Calculated properties

With r2SCAN+rVV10, we obtain for Rb2AgCl4 (P4/mmm) a ΔHf of -1.58 eV/atom.
With r2SCAN+U, we obtain for ZnFeRuO4 (Imma) a ΔHf of -1.47 eV/atom.
With r2SCAN+U, we obtain for CrSrLi₂O₄ (I-42m) a ΔHf of -2.46 eV/atom.
Calculations on NaAlS2 (R-3m) with r2SCANh yield a ΔHf of -1.41 eV/atom.
Calculations on KBS2O8 (C2) with HSE06 yield a ΔHf of -1.69 eV/atom.
With r2SCAN, we obtain for SnPd₂U₂ (P4/mbm) a ΔHf of -0.51 eV/atom.
Calculations on Mn₂IBrCl₂ (R3m) with r2SCAN+U+rVV10 yield a ΔHf of -1.31 eV/atom.
With r2SCAN+rVV10, we obtain for rocksalt strontium oxide a ΔHf of -3.04 eV/atom. Experimentally, it has a formation enthalpy of -592 kJ/mol (NaCl type, 298 K).
Calculations on KAuSb (Cmcm) with PBEsol yield a ΔHf of -0.36 eV/atom.
Calculations on Cd₅V₂TiB₄ (P-6m2) with r2SCAN yield a ΔHf of -0.45 eV/atom.
Calculations on MnMgLa₂O₆ (I4/m) with PBE yield a ΔHf of -2.85 eV/atom.
Calculations on molybdenum mononitride (P-6m2) (non-spin-polarized) with r2SCAN yield a ΔHf of -0.49 eV/atom. In the lab, MoN (phase not stated) shows a formation enthalpy of -0.369 eV/atom.
With r2SCAN, we obtain for Ga₂Ce₃B₁₂ (Cmmm) a ΔHf of -0.60 eV/atom.
Calculations on CdPrCsTe₃ (Cmcm) with r2SCAN yield a ΔHf of -1.34 eV/atom.
With r2SCAN+rVV10, we obtain for NiCs₂I₄ (Cmcm) a ΔHf of -1.14 eV/atom.
With r2SCAN, we obtain for rubidium ozonide (P2₁/c) a ΔHf of -0.67 eV/atom.
With HSE06, we obtain for HfLu₂O₄F₂ (P-3m1) a ΔHf of -3.80 eV/atom.
Calculations on Cr₂CaTe₄ (Fd-3m) with r2SCAN yield a ΔHf of -0.73 eV/atom.
With r2SCAN, we obtain for CuSr₂H₆ (Fm-3m) a ΔHf of -0.36 eV/atom.
With r2SCAN, we obtain for L12-ordered Pt₃Co a ΔHf of -0.13 eV/atom.
With r2SCAN+rVV10, we obtain for Hf₂YbSrO₆ (R3) a ΔHf of -3.69 eV/atom.
With r2SCAN, we obtain for Au₂Cr (Pnma) a ΔHf of -0.10 eV/atom.
With r2SCAN+D4, we obtain for AsO₂Cl₃ (Cc) a ΔHf of -0.62 eV/atom.
Calculations on MnP-type RhSb (non-spin-polarized) with r2SCAN yield a ΔHf of -0.52 eV/atom.